rev-vdW-DF2 run on Rh3Cu2In [P4/mmm], on the lattice of Rh3Zn2In finished: net magnetization = 0.22 μB/atom
TPSS run on cubic MnZrF6 finished: net magnetization = 0.62 μB/atom
LDA run on VFeCoGa [F-43m], +0.8% biaxial strain in the (001) plane finished: net magnetization = 0.22 μB/atom
WC run on LaMn2Ga2 [I4/mmm] (remark: not the ground state) finished: net magnetization = 1.26 μB/atom
LDA run on CaVMnP2 [I-4m2] finished: net magnetization = 0.33 μB/atom
r2SCAN run on GdIrSi3 [I4mm] finished: net magnetization = 1.40 μB/atom
LDA run on L12 Fe3Pt finished: net magnetization = 2.03 μB/atom; vs lab value: saturation moment per atom = 2.24 μB (Cu3Au type, 0 K, ordered state)
PBEsol+SOC run on MnTe5 [P2/m] finished: net magnetization = 0.00 μB/atom
LDA+SOC run on Co3Al [Fm-3m] finished: net magnetization = 0.91 μB/atom
PBEsol run on L21 TiCo2Al, +3.6% biaxial strain in the (001) plane finished: net magnetization = 0.23 μB/atom; vs lab value: unstrained TiCo2Al (L2_1, Fm-3m): saturation moment per atom = 0.177 μB
r2SCAN run on GdSc5TeO12 [P1] finished: net magnetization = 0.37 μB/atom
r2SCAN run on CdV2Te4 [C2/m] finished: net magnetization = 0.57 μB/atom